{"compound": "UFe2Ge2", "space_group": "I4/mmm", "method": "DFT (PBEsol)", "remark": "doubtful", "total magnetic moment per atom [Bohr magnetons per atom]": 0.2}
{"compound": "MnRuRhGa", "space_group": "R3m", "method": "DFT (PBEsol)", "density of states within about 0.4 eV of the Fermi energy [states/eV per atom]": 0.620, "largest atomic spin magnetic moment [μB]": 3.126}
{"compound": "Sc3Hf2N4", "space_group": "R-3m", "system": "+1% uniaxial deformation along [0001]", "method": "DFT (r2SCAN)", "mean transverse strain ε_trans [%]": -0.141}
{"compound": "BaScSnF", "space_group": "P4/nmm", "method": "DFT (PBEsol)", "isotropic shear modulus μ (Hill approximation) [GPa]": 20.58, "Hill Young's modulus E_H [GPa]": 52.72, "stiffness matrix element C11 [GPa]": 76.03, "stiffness matrix element C12 [GPa]": 27.97, "stiffness matrix element C13 [GPa]": 31.06}
{"compound": "Y3ScPt4Ag4", "space_group": "Cm", "method": "DFT (PBEsol)", "density of states within about 0.4 eV of the Fermi energy [states/eV per atom]": 0.487}
{"compound": "AlIn2GaP3Sb", "space_group": "Pm", "system": "under biaxial strain of -0.8% in the (001) plane", "method": "B3LYP", "theoretical minimum direct band gap [eV]": 1.516}
{"compound": "brannerite-type ZnV2O6", "space_group": "C2/m", "system": "-3% biaxial strain in the (010) plane", "method": "DFT (r2SCAN)", "remark": "doubtful", "electron effective mass m* [mₑ]": 1.68}
{"compound": "ErTaO4", "space_group": "P2/c", "method": "hybrid DFT (HSE06)", "largest atomic spin magnetic moment [μB]": 2.958}